MACE-MPA-0+D3(BJ) (machine-learned potential) predicts that LaO8Ta2Y (C2, monoclinic) has a transverse speed of sound in a polycrystal of 2.963 km/s and an elastic Debye temperature of 418.4 K.
Stillinger-Weber (force field) gives Cd2Zn6SeS5Te2 (Cm) a transverse speed of sound in a polycrystal of 2.636 km/s and an elastic Debye temperature of 305.8 K.
PET-OMat-S (machine-learned potential) predicts that Al5As6In (P31m, trigonal) has a transverse speed of sound in a polycrystal of 3.041 km/s and an elastic Debye temperature of 346.9 K.
PBEsol gives AgAlSeSiTe3 (P1, triclinic) a transverse speed of sound in a polycrystal of 1.903 km/s and an elastic Debye temperature of 206.9 K.
MACE-MPA-0 (machine-learned potential) gives Ni4PtU (R3m, rhombohedral) a transverse speed of sound in a polycrystal of 2.290 km/s and an elastic Debye temperature of 315.1 K.
SevenNet-l3i5 (machine-learned potential) predicts that NiPd2Rh2 (Cm, monoclinic) has a transverse speed of sound in a polycrystal of 2.377 km/s and an elastic Debye temperature of 329.3 K.
PET-OMat-S (machine-learned potential) predicts that Ag4TeSe3S2 (Cm) has a transverse speed of sound in a polycrystal of 1.204 km/s and an elastic Debye temperature of 138.9 K.
PET-OMAD-S (machine-learned potential) predicts that MoNb10Sn4W (I-42m, tetragonal) has a transverse speed of sound in a polycrystal of 2.507 km/s and an elastic Debye temperature of 320.5 K.
PET-OMat-S (machine-learned potential) gives B4CrMo3 (Cm, monoclinic) a transverse speed of sound in a polycrystal of 4.662 km/s and an elastic Debye temperature of 716.5 K.
MACE-MPA-0 (machine-learned potential) predicts that C5N3V8W4Zr4 (Fmm2, orthorhombic) has a transverse speed of sound in a polycrystal of 3.292 km/s and an elastic Debye temperature of 472.4 K.
MACE-MPA-0 (machine-learned potential) predicts that MnPd4Cu3Ni (Fmm2) has a transverse speed of sound in a polycrystal of 2.472 km/s and an elastic Debye temperature of 344.3 K.
SevenNet-l3i5 (machine-learned potential) gives Fe3NiV2Zn6 (I4mm, tetragonal) a transverse speed of sound in a polycrystal of 2.407 km/s and an elastic Debye temperature of 343.9 K.
PET-OMAD-S (machine-learned potential) gives Ag5AuPt9 (Cm, monoclinic) a transverse speed of sound in a polycrystal of 1.780 km/s and an elastic Debye temperature of 239.6 K.
r²SCAN gives Sc6Ru4Ir (Imm2) a transverse speed of sound in a polycrystal of 2.385 km/s and an elastic Debye temperature of 306.5 K.
MACE-MPA-0 (machine-learned potential) gives Ag3As4CuO4Th4 (I-42m, tetragonal) a transverse speed of sound in a polycrystal of 2.368 km/s and an elastic Debye temperature of 301.1 K.
PBEsol predicts that TiCo2Al (Imm2) has a transverse speed of sound in a polycrystal of 2.636 km/s and an elastic Debye temperature of 386.5 K.